When Ba₂TiSnO₆ (P4/mmm, No. 123) (ε_biax = -2.25% in the (110) plane, all other strains zero) is calculated with DFT (PBEsol), the average nearest-neighbor distance is 2.134 Å, the distance from titanium to the closest atom in its first coordination shell is 1.908 Å and the longest Ti–X distance (X = first-shell neighbor) is 2.011 Å.
We ran PBE+D3(BJ) on Ta₂PdS₆ (C2/m, No. 12) (under +3.38% shear between [010] and [001]) and found that its average nearest-neighbor distance is 2.395 Å, its distance from tantalum to the closest atom in its first coordination shell is 2.458 Å and its longest Ta–X distance (X = first-shell neighbor) is 2.594 Å.
When Co4Ag3Al7 (P3m1) (on the lattice of Co4Cu3Al7) is calculated with DFT (PBE), the average nearest-neighbor distance is 2.461 Å and the average Ag-site bond length (12 nearest neighbors) is 2.743 Å.
When Co₃Ni₂Si₁₀ (C2/m, No. 12) (+2% strain along [010], no Poisson relaxation) is calculated with DFT (PBE), the average nearest-neighbor distance is 2.321 Å, the distance from silicon to the closest atom in its first coordination shell is 2.302 Å and the longest Si–X distance (X = first-shell neighbor) is 2.729 Å.
When ordered Hf₀.₅Zr₀.₅N (P6̄m2, No. 187) (+1.6% strain along [11̄00], no Poisson relaxation) is calculated with DFT (PBEsol), the average nearest-neighbor distance is 2.261 Å, the distance from nitrogen to the closest atom in its first coordination shell is 2.254 Å and the longest N–X distance (X = first-shell neighbor) is 2.302 Å.
When BaSrTiSnO₆ (F4̄3m, No. 216) (using the BaSrZrSnO₆ cell parameters) is calculated with DFT (PBEsol), the average nearest-neighbor distance is 2.204 Å and the average Ti-site bond length (6 nearest neighbors) is 2.011 Å.
We ran DFT (PBE) on GeTiO₄ (I4₁md, No. 109) (using the GeSiO₄ cell parameters) and found that its average nearest-neighbor distance is 1.843 Å and its average Ti-site bond length (6 nearest neighbors) is 1.886 Å.
When ScGaMgO₄ (R3m, No. 160) (ε_biax = +4.5% in the (101̄0) plane, all other strains zero) is calculated with DFT (PBE), the average nearest-neighbor distance is 2.041 Å, the distance from oxygen to the closest atom in its first coordination shell is 1.955 Å and the longest O–X distance (X = first-shell neighbor) is 2.250 Å.
When PbGePAs (R3m, No. 160) (using the PbSnPAs cell parameters) is calculated with rev-vdW-DF2, the average nearest-neighbor distance is 2.551 Å and the average Ge-site bond length (4 nearest neighbors) is 2.520 Å.
We ran DFT (PBEsol) on ordered Cd₀.₅Zn₀.₅Te (P4̄m2, No. 115) (ε_biax = +2.4% in the (110) plane, all other strains zero) and found that its average nearest-neighbor distance is 2.727 Å, its distance from cadmium to the closest atom in its first coordination shell is 2.837 Å and its longest Cd–X distance (X = first-shell neighbor) is 2.837 Å.
We ran DFT (PBE) on Ga₂Al₂NP₃ (Pm, No. 6) (under +3% shear between [010] and [001]) and found that its average nearest-neighbor distance is 2.159 Å, its distance from aluminum to the closest atom in its first coordination shell is 1.950 Å and its longest Al–X distance (X = first-shell neighbor) is 2.308 Å.
We ran rev-vdW-DF2 on WSeTe (P6̄m2, No. 187) (ε_biax = +3% in the (0001) plane, all other strains zero) and found that its average nearest-neighbor distance is 2.651 Å, its distance from selenium to the closest atom in its first coordination shell is 2.585 Å and its longest Se–X distance (X = first-shell neighbor) is 2.594 Å.
We ran DFT (PBE) on CuInO₂ (R3m, No. 160) (+1.5% strain along [112̄0], no Poisson relaxation) and found that its average nearest-neighbor distance is 2.070 Å, its distance from indium to the closest atom in its first coordination shell is 2.120 Å and its longest In–X distance (X = first-shell neighbor) is 2.148 Å.
When Hf₂ZrTaO₈ (Pmm2, No. 25) (ε_biax = +1% in the (001) plane, all other strains zero) is calculated with DFT (PBE), the average nearest-neighbor distance is 2.073 Å, the distance from tantalum to the closest atom in its first coordination shell is 2.052 Å and the longest Ta–X distance (X = first-shell neighbor) is 2.058 Å.
When ordered W₀.₂₅Mo₀.₇₅S₁.₅Se₀.₅ (Pmm2, No. 25) (under +2.4% shear between [100] and [001]) is calculated with r2SCAN+D3(BJ), the average nearest-neighbor distance is 2.414 Å, the distance from molybdenum to the closest atom in its first coordination shell is 2.391 Å and the longest Mo–X distance (X = first-shell neighbor) is 2.522 Å.
We ran DFT (PBE) on Ca2PdO3 (Immm) (on the lattice of Sr2PdO3) and found that its average nearest-neighbor distance is 2.179 Å and its average Ca-site bond length (7 nearest neighbors) is 2.642 Å.
We ran DFT (r2SCAN) on ordered YSc₀.₅In₁.₅N₃ (C2, No. 5) (+2.4% strain along [001], no Poisson relaxation) and found that its average nearest-neighbor distance is 2.326 Å, its distance from nitrogen to the closest atom in its first coordination shell is 2.295 Å and its longest N–X distance (X = first-shell neighbor) is 2.503 Å.
When Pb₃Ge₁₃ (P3m1, No. 156) (under +0.75% shear between [11̄00] and [0001]) is calculated with DFT (PBE), the average nearest-neighbor distance is 2.551 Å, the distance from germanium to the closest atom in its first coordination shell is 2.475 Å and the longest Ge–X distance (X = first-shell neighbor) is 2.807 Å.
When Fe₂RhNi (P4/mmm, No. 123) (+1.5% strain along [001], no Poisson relaxation) is calculated with DFT (PBE), the average nearest-neighbor distance is 2.534 Å, the distance from iron to the closest atom in its first coordination shell is 2.480 Å and the longest Fe–X distance (X = first-shell neighbor) is 2.622 Å.
When VGeGa (Fdd2, No. 43) (using the VGeSi cell parameters) is calculated with DFT (PBEsol), the average nearest-neighbor distance is 2.504 Å and the average Ga-site bond length (10 nearest neighbors) is 2.622 Å.
When PdSe₂O₅ (C2/c, No. 15) (under +4.5% shear between [001] and [010]) is calculated with rev-vdW-DF2, the average nearest-neighbor distance is 1.774 Å, the distance from selenium to the closest atom in its first coordination shell is 1.715 Å and the longest Se–X distance (X = first-shell neighbor) is 1.825 Å.
We ran DFT (LDA) on TaMo₅N₆ (C2/m, No. 12) (ε_biax = +3% in the (001) plane, all other strains zero) and found that its average nearest-neighbor distance is 2.178 Å, its distance from nitrogen to the closest atom in its first coordination shell is 2.166 Å and its longest N–X distance (X = first-shell neighbor) is 2.234 Å.
We ran PBE+D3(BJ) on MoVS2Se2 (P-6m2) (+2.4% biaxial strain in the (0001) plane, other dimensions held) and found that its average nearest-neighbor distance is 2.457 Å, its distance from vanadium to the closest atom in its first coordination shell is 2.481 Å and its longest V–X distance (X = first-shell neighbor) is 2.481 Å.
We ran DFT (PBE) on ZnB₂ZrO₆ (R3̄, No. 148) (using the CdB₂ZrO₆ cell parameters) and found that its average nearest-neighbor distance is 1.568 Å and its average Zn-site bond length (6 nearest neighbors) is 2.306 Å.